Calculated properties

Formula & System & Method & Remark & Result \\
\hline
the reaction SiF3CH3* → CH3* + SiF3* on Ni/Si-terminated NiSi(010) (axes b < a < c) & - & rev-vdW-DF2 & this method missed its lab check; only an estimate, as no saddle converged & activation barrier from the adsorbed reactant 0.95 eV; energy of the transition state relative to the gas-phase reactant 0.68 eV \\
protolytic elimination of HCl from TiHCl$_3$ + H$_2$ to form TiH$_2$Cl$_2$ in the gas phase & - & CCSD(T)//ωB97X-D3(BJ) & the same calculation in ωB97M-V missed its lab check on transition metals' reaction enthalpies & reaction enthalpy at 298 K 190.1 kJ/mol \\
cubic rocksalt (B1) Zn$_{0.67}$Mg$_{0.33}$O doped with yttrium on 12.5% of the cation sites, charge-balanced by vacancies on 6.25% of the cation sites & σ = 0, single SQS configuration, Zn$_{23}$Mg$_{16}$Y$_6$O$_{48}$ & DFT-LDA & the same calculation in r2SCAN+rVV10 missed its lab check & energy relative to the wurtzite phase -45.8 meV per formula unit \\
otherwise H-covered Si(001) with a (2×1) reconstruction & reaction Si3H8(g) → Si3H7* + H* (dissociative adsorption) at neighbouring atoms of two dimers in one row (bare Si and bare Si), surface supercell of 2.36 nm² & transition-state theory on HSE06-D3(BJ)//r2SCAN+rVV10 & r2SCAN+rVV10 missed its lab check on barriers & log10 of the rate constant of crossing the barrier in s⁻¹ (from the adsorbed state, 1000 °C) 11.7 \\
Hf$_{0.5}$Zr$_{0.5}$O$_2$:Sr (Pca2₁, 3.12% cation-site substitution, 1.56% of O sites vacant for charge balance) & uniform switching through the tetragonal structure, (001) film, ε$_{biax}$ = -1%, one quasirandom Zr$_{16}$Hf$_{15}$SrO$_{63}$ cell & HSE06 on r2SCAN+rVV10 geometries & not checked against measurements & switching barrier 52.6 meV per formula unit \\
Ba$_4$Hf$_3$O$_{10}$ member of the Ruddlesden-Popper homologous series & monodomain epitaxial (001) film, misfit strain 0%, I4/mmm symmetry, a ≤ b in the ideal RP setting, at 0 K and constant strain & DFT-LDA & not checked against measurements; its symmetry isn't settled & mean static permittivity 35.9; static permittivity normal to the film 25.6; static permittivity along a 41.0; static permittivity along b 41.0; static permittivity along c 25.6 \\
gaseous NsBu2 & name: di-sec-butylaminyl radical & binary-encounter-Bethe (BEB) theory on G0W0 levels//ωB97X-D3(BJ) & not checked against measurements & total electron-impact ionization cross section at 70 eV 25.6 Å²; total electron-impact ionization cross section at 100 eV 24.9 Å²; total electron-impact ionization cross section at 200 eV 19.6 Å²; total electron-impact ionization cross section at 500 eV 11.4 Å²; total electron-impact ionization cross section at 1000 eV 6.91 Å² \\
α-cristobalite SiO2(101) with 4.9 single silanols per nm² & reaction O-Sb(NMe2)2* + H2O → O-Sb(NMe2)(OH)* + HNMe2 (co-reactant's ligand exchange; following O-H* + Sb(NMe2)3 → O-Sb(NMe2)2* + HNMe2; the grafted Sb is bonded to one O of the surface), 1.63 nm² cell & HSE06-D3(BJ)//r2SCAN+rVV10 & r2SCAN+rVV10 missed its lab check on barriers; a higher saddle may lie on the way; the saddle covers only a later part of the step & activation barrier (from the adsorbed state) 0.48 eV; transition-state energy (relative to the separated reactants) -0.19 eV \\